Calculated properties

We ran r2SCAN on K3Hg2Cl2F5 [I4/mmm] and found that its mercury electric field gradient (V_zz) is -11.0 ×10²¹ V/m², its EFG asymmetry (Hg) is 0.00, its magnitude of C_Q(Hg) is 103 MHz and its highest zero-field quadrupole resonance frequency of the Hg nuclei is 51.5 MHz.